(11-20) Zr4SnC2Se surface in #187, 6.8 Å thick layer
functional: DFT-PBEsol
γ_surf: 2.17 J/m^2

SrRuFeGe2 in #119
functional: PBEsol+DMFT
largest long-lived d-shell local moment in the paramagnetic state: 1.349 μ_B
largest equal-time local magnetic moment of any d shell: 2.096 μ_B

Ga4P3As in #17, Te replacing As, 1 in every 4 substituted
functional: DFT-r2SCAN
remark: doubtful
ΔE_sub: 1.53 eV

Hf3Zn3N in Fd-3m
functional: vdW-DF2
DOS within ~0.4 eV of E_F: 0.610 states/eV per atom

V2CS in #166
functional: DFT-PBEsol
DOS within ~0.2 eV of E_F: 0.591 states/eV per atom
mean Fermi velocity ⟨v_F⟩: 3.128 10⁵ m/s
Voigt–Reuss–Hill shear modulus: 124.0 GPa
isotropic Young's modulus in the Voigt–Reuss–Hill (VRH) scheme: 312.1 GPa
C11: 377.6 GPa
C12: 89.39 GPa

HfTiMnRh, (110)-oriented film, ~9 Å thick, outermost Mn replaced by Cu
functional: DFT-r2SCAN
calculated band gap: 0.00 eV

Li12TaBi3O16 in R3m
functional: DFT-r2SCAN
Li3BiO4–Li3TaO4 mixing energy (I-43m endmembers as reference): -0.122 meV atom⁻¹

ZnSnBi2 in #122, Pb replacing Sn, 1 in every 8 substituted
functional: DFT-HSE06
DOS within ~0.4 eV of E_F: 0.084 states/eV per atom

RbHgF2Br in P21/m
functional: DFT-PBEsol
lowest ω_opt(Γ) (< 0 if imaginary): 36.89 cm^-1

RhAg7 in #225, neutral vacancy on the Ag sublattice (next to 12 Ag), periodic cell with 32 atoms
functional: optB88-vdW
DOS within ~0.4 eV of E_F: 0.478 states/eV per atom

(110) MoNiCu2 surface in #99, 7.3 Å thick layer
functional: DFT-HSE06
DOS within ~0.2 eV of E_F: 0.477 states/eV per atom

(100) Cd3Zn2SeTe4 surface in #44, 8.8 Å thick layer
functional: DFT-r2SCAN
E_vac − E_VBM: 5.49 eV

(001) NbPtGe surface in #62, 11.2 Å thick layer
functional: PET-OMat-S (machine-learned potential)
γ_surf: 1.74 J/m^2

(10-10) Hf2TiAl3 surface in #194, 4.6 Å thick layer
functional: DFT-PBEsol
γ_surf: 1.78 J/m^2

(100) Li5CuO4 surface in #12, 4.5 Å thick layer
functional: HSEsol
electron affinity (EA): 3.95 eV

TiPt12Sn3 in #123, neutral Sn-on-Pt antisite defect (site 2 of 5), periodic cell with 32 atoms
functional: DFT-r2SCAN
mean outward relaxation of the nearest neighbours around the defect: 0.001 Å
maximum host-atom displacement: 0.078 Å

Fe2Ir3Zn in P4/mmm, (110) surface, 5.7 Å film
functional: DFT (LDA)
remark: doubtful: it includes the strain energy of another functional's geometry
γ_surf: 3.53 J/m^2

(110) MoRu3Al2 surface in #123, 8.4 Å thick layer
functional: OFR2
electron work function: 4.70 eV

YNi3Ga2 in #191, Sc replacing Y (6-fold site), 1 in every 6 substituted
functional: DFT-HSE06
ΔE_sub: 0.20 eV

(100) Ga3Al2P5 surface in #5, 4.3 Å thick layer
functional: HISS
calculated E_g (direct): 1.672 eV

Ta3Cr in #123
functional: PBEsol+DMFT
largest long-lived d-shell local moment in the paramagnetic state: 0.380 μ_B
largest equal-time local magnetic moment of any d shell: 1.919 μ_B
effective mass enhancement: 1.148

Pd5Se4 in P21/c, I substituting for Se (site 1 of 2), 1 in 16
functional: DFT-r2SCAN
unit cell dimension a: 6.694 Å
b-axis length: 4.677 Å
c: 11.27 Å
mean dopant–neighbour distance over the 4 closest atoms: 2.661 Å
relative change in mean atomic volume: 1.603 %

Ta4NbC4 in #87, N replacing C, 1 in every 16 substituted
functional: DFT-HSE06
remark: doubtful: it includes the strain energy of another functional's geometry
ΔE_sub: -0.59 eV

CaCo3B2 in #191, neutral C interstitial, periodic cell with 36 atoms
functional: HISS
DOS within ~0.4 eV of E_F: 0.152 states/eV per atom

MgZn3Sn2O8 in #12, neutral vacancy on the O sublattice (next to 1 Mg, 2 Sn and 1 Zn), pure-element reservoirs, 28-atom supercell
functional: DFT-HSE06
remark: doubtful: it includes the strain energy of another functional's geometry
E_f: 4.64 eV

K2LiAgSe2 in #115
functional: vdW-DF2
θ_D from elastic constants: 208.3 K

Sn6GeSi3 in #160, neutral vacancy on the Si sublattice (next to 3 Si and 1 Sn), pure-element reservoirs, 30-atom supercell
functional: DFT-HSE06
remark: doubtful: it includes the strain energy of another functional's geometry
E_f: 2.24 eV

Ta2Nb5 in I4/mmm
functional: MACE-MPA-0 (machine-learned potential)
lowest ω_opt(Γ) (< 0 if imaginary): 29.23 cm^-1

SnGe13 in #1, neutral Sn interstitial, 28-atom supercell, Sn-rich conditions
functional: r²SCAN+rVV10
remark: doubtful: a label or description may not fit the structure that was computed
E_f: 4.12 eV

(101) Zr4CoGa surface in #124, 8.3 Å thick layer
functional: DFT-PBEsol
electron work function: 3.72 eV

RbK2TeH in #123
functional: TASK
calculated largest energy gap near the Fermi level: 5.063 eV
calculated energy gap between occupied and unoccupied states: 5.063 eV

Si3C in Cmcm
functional: vdW-DF3-opt1
DOS within ~0.4 eV of E_F: 0.117 states/eV per atom